Calculated properties

When CaZnV2O7 (C2, no. 5) is calculated with r2SCANh, the calculated smallest direct gap is 4.184 eV.